Calculated properties

SrAgScS3 in P21/m by r²SCAN => high-frequency relative permittivity 6.38, phonon contribution to the static permittivity 11.3, refraction index 2.53, double refraction 0.230, sub-bandgap reflectance 0.187, electronic polarizability 20.1 Å³ per formula unit
monoclinic Li₂MnP₂O₇ in P2₁/c, monoclinic by HSE06 => high-frequency relative permittivity 2.59, refraction index 1.61, double refraction 0.015, sub-bandgap reflectance 0.055, electronic polarizability 11.0 Å³ per formula unit
monoclinic CaGe₂F₆ in C2/c, monoclinic by r²SCAN => high-frequency relative permittivity 2.18, phonon contribution to the static permittivity 3.08, refraction index 1.48, double refraction 0.071, sub-bandgap reflectance 0.037, electronic polarizability 12.1 Å³ per formula unit
δ-GaSe in P63mc by HSE06 => high-frequency relative permittivity 6.63, refraction index 2.57, double refraction 0.341, sub-bandgap reflectance 0.194, electronic polarizability 7.65 Å³ per formula unit [experimental value: GaSe (phase not stated): electronic permittivity = 7 (single crystal, optical dielectric constant), refractive index = 2.94 (at 589 nm), size of the birefringence = 0.373 (single crystal, negative (ne < no))]
orthorhombic Y₂TeSe₂ in Immm, orthorhombic by HSE06 => high-frequency relative permittivity 6.51, refraction index 2.55, double refraction 0.186, sub-bandgap reflectance 0.191, electronic polarizability 24.5 Å³ per formula unit
C4H12O14P2Zn in P-1 by HSE06 => high-frequency relative permittivity 2.35, refraction index 1.53, double refraction 0.078, sub-bandgap reflectance 0.044, electronic polarizability 22.4 Å³ per formula unit
Y2NiCoO6 in P21/c by r2SCAN+U and HSE06 => high-frequency relative permittivity 6.89, phonon contribution to the static permittivity 10.0, refraction index 2.62, double refraction 0.090, sub-bandgap reflectance 0.201, electronic polarizability 16.9 Å³ per formula unit
vaterite CaCO3 in C2/c by r²SCAN (remark: has imaginary modes) => high-frequency relative permittivity 2.60, refraction index 1.61, double refraction 0.116, sub-bandgap reflectance 0.055, electronic polarizability 5.20 Å³ per formula unit, highest LO frequency of the IR-active modes 1572 cm⁻¹ [experimental value: CaCO3 (R-3c): size of the birefringence = 0.172 (chalk pigment); CaCO3 (calcite): refractive index = 1.658 (at 589 nm, one index of a birefringent crystal); CaCO3 (calcite, R-3c): electronic permittivity = 2.182 (along c, extrapolated from visible refractive index, refractive index dispersion)]